First-principles data

crystal; symmetry; functional; bulk modulus [GPa]
Fe8Ti3O18; C2/m; r2SCAN+U; 116